In$_5$TlBr$_6$ (C2/m) was studied in r2SCAN+rVV10, where its m$_h$* (13° from c) equals 0.31 mₑ, its effective hole mass along a direction tilted 13° from the normal to the b–c plane equals 0.32 mₑ and its effective hole mass parallel to b equals 0.33 mₑ. Within r2SCAN, Cr$_8$FeZn$_3$Se$_{16}$ (R3m) is found to have an effective mass of holes in the a–b plane of 3.3 mₑ and a c-axis hole effective mass of 3.7 mₑ. Within r2SCAN+U+rVV10, SnMnCa$_2$Cl$_8$ (P2/m) is found to have an effective mass of holes in a direction inclined at 3° to [10$\bar{1}$] of 0.73 mₑ, an effective hole mass parallel to b of 0.98 mₑ and an effective mass of holes in a direction inclined at 6° to [101] of 9.3 mₑ. Ti$_3$HfBa$_4$O$_{12}$ (I4mm) was studied in r2SCAN, where its effective mass of holes in the a–b plane equals 1.1 mₑ. Ca4NdO(BO3)3 (Cm) was studied in r2SCAN, where its effective hole mass parallel to b equals 2.0 mₑ, its effective mass of holes in a direction inclined at 17° to [101] equals 2.3 mₑ and its effective mass of holes in a direction inclined at 26° to [10$\bar{1}$] equals 8.7 mₑ. Within r2SCAN+rVV10, C$_{26}$H$_{34}$Ag$_2$N$_{10}$O$_6$ (P$\bar{1}$) is found to have an effective mass of holes in a direction inclined at 3° to [1$\bar{1}$0] of 27 mₑ. Within r2SCAN+rVV10, C$_{19}$H$_{19}$FeN (P2$_1$) is found to have an effective hole mass parallel to b of 25 mₑ. IrNaRb$_2$Cl$_6$ (P$\bar{3}$m1) was studied in r2SCAN+rVV10, where its effective mass of holes in the a–b plane equals 3.8 mₑ and its c-axis hole effective mass equals 5.4 mₑ. SrUO$_8$Se$_2$ (P$\bar{1}$) was studied in r2SCAN, where its effective mass of holes in a direction inclined at 5° to [11$\bar{1}$] equals 3.2 mₑ, its effective mass of holes in a direction inclined at 10° to [1$\bar{1}$0] equals 8.1 mₑ and its effective mass of holes in a direction inclined at 22° to [111] equals 12 mₑ. Within r2SCAN+rVV10, Sn$_2$ZrF$_8$ (C2/m) is found to have a m$_h$* (25° from c) of 3.1 mₑ, an effective hole mass parallel to b of 4.0 mₑ and an effective mass of holes in a direction inclined at 25° to [101] of 4.6 mₑ. Within r2SCAN, ZnMgCaF$_6$ (P$\bar{3}$1c) is found to have an effective mass of holes in the a–b plane of 17 mₑ and a c-axis hole effective mass of 35 mₑ. Within r2SCAN+rVV10, YAg$_2$LiBr$_6$ (R$\bar{3}$) is found to have an effective mass of holes in the a–b plane of 3.5 mₑ and a c-axis hole effective mass of 8.7 mₑ. Within r2SCAN+U, Co$_4$HoBaO$_7$ (Cmc2$_1$) is found to have a m$_h$* along a of 2.1 mₑ and a c-axis hole effective mass of 4.8 mₑ. C$_{18}$H$_{20}$N$_2$ (P2$_1$/c) was studied in r2SCAN+rVV10, where its hole effective mass m$_h$* at 10° from the (001) normal equals 3.3 mₑ, its effective hole mass parallel to b equals 3.8 mₑ and its hole mass 10° off the a-axis equals 14 mₑ. Ra2YO3Cl (P4/nmm) was studied in r2SCAN, where its effective mass of holes in the a–b plane equals 2.1 mₑ. ZrIn$_2$BaF$_8$ (P2/m) was studied in r2SCAN, where its effective hole mass parallel to b equals 0.93 mₑ, its effective hole mass along a direction tilted 10° from the normal to the b–c plane equals 1.6 mₑ and its m$_h$* (10° from c) equals 6.0 mₑ. Within r2SCAN+rVV10, P$_2$Te$_2$S$_9$ (Cc) is found to have an effective mass of holes in a direction inclined at 23° to [10$\bar{1}$] of 1.6 mₑ, an effective mass of holes in a direction inclined at 7° to [101] of 3.3 mₑ and an effective hole mass parallel to b of 4.0 mₑ. Within r2SCAN, delafossite AgLuO$_2$ (R$\bar{3}$m) is found to have an effective mass of holes in the a–b plane of 0.94 mₑ and a c-axis hole effective mass of 1.2 mₑ. La2PuO6 (Immm) was studied in r2SCAN, where its c-axis hole effective mass equals 4.3 mₑ, its effective hole mass parallel to b equals 5.0 mₑ and its m$_h$* along a equals 7.1 mₑ. C$_{15}$H$_{18}$O$_5$ (P2$_1$) was studied in r2SCAN+rVV10, where its hole mass 2° off the a-axis equals 11 mₑ, its hole effective mass m$_h$* at 2° from the (001) normal equals 43 mₑ and its effective hole mass parallel to b equals 44 mₑ. CaZnSi2O6 (C2/c) was studied in r2SCAN, where its effective hole mass parallel to b equals 5.5 mₑ, its hole mass 9° off the a-axis equals 7.4 mₑ and its hole effective mass m$_h$* at 9° from the (001) normal equals 9.5 mₑ. GaCs$_3$Se$_3$ (P2$_1$/c) was studied in r2SCAN+rVV10, where its c-axis hole effective mass equals 2.7 mₑ, its m$_h$* normal to the bc plane equals 22 mₑ and its effective hole mass parallel to b equals 29 mₑ. Within r2SCAN+rVV10, Sn$_2$KCl$_5$ (I4/mcm) is found to have an effective mass of holes in the a–b plane of 1.5 mₑ and a c-axis hole effective mass of 1.6 mₑ. Na2UTiO6 (R3) was studied in r2SCAN, where its effective mass of holes in the a–b plane equals 3.2 mₑ. Within r2SCAN+U, Ti$_9$Mg$_3$O$_{20}$ (P1) is found to have a m$_h$* (10° from c) of 16 mₑ and an effective hole mass along a direction tilted 15° from the normal to the b–c plane of 47 mₑ. PbSr$_3$H$_2$ (Cmcm) was studied in r2SCAN+rVV10, where its m$_h$* along a equals 0.29 mₑ, its effective hole mass parallel to b equals 1.5 mₑ and its c-axis hole effective mass equals 3.8 mₑ. NaAg(NO2)2 (Fdd2) was studied in r2SCAN, where its effective hole mass parallel to b equals 3.8 mₑ, its c-axis hole effective mass equals 4.7 mₑ and its m$_h$* along a equals 16 mₑ. erbium(III) selenite (P$\bar{1}$) was studied in r2SCAN, where its effective mass of holes in a direction inclined at 16° to [1$\bar{1}$0] equals 1.9 mₑ, its hole mass 22° off the a-axis equals 5.2 mₑ and its m$_h$* (13° from c) equals 7.7 mₑ. Within r2SCAN+rVV10, AcSrLiS$_3$ (P2$_1$/m) is found to have an effective hole mass along a direction tilted 2° from the normal to the b–c plane of 1.3 mₑ, a m$_h$* (2° from c) of 4.2 mₑ and an effective hole mass parallel to b of 5.1 mₑ. Within r2SCAN, ZnNa$_2$S$_2$ (P2$_1$/c) is found to have an effective mass of holes in a direction inclined at 13° to [101] of 1.0 mₑ, an effective hole mass parallel to b of 2.4 mₑ and an effective mass of holes in a direction inclined at 2° to [10$\bar{1}$] of 2.8 mₑ. ThCs$_2$Br$_8$ (C2/m) was studied in r2SCAN+rVV10, where its effective hole mass parallel to b equals 0.92 mₑ, its effective mass of holes in a direction inclined at 3° to [10$\bar{1}$] equals 12 mₑ and its effective mass of holes in a direction inclined at 22° to [101] equals 28 mₑ. Within r2SCAN, Nb$_2$PmCs$_3$O$_8$ (P$\bar{3}$m1) is found to have an effective mass of holes in the a–b plane of 6.4 mₑ and a c-axis hole effective mass of 4.2 mₑ.